Computed values

Formula & Space group & Case & Theory & Defect formation energy [eV] \\
\hline
NiCo$_2$S$_4$ & #227 & neutral S monovacancy (V$_{\mathrm{S}}$), S-rich conditions & r²SCAN & 2.72 \\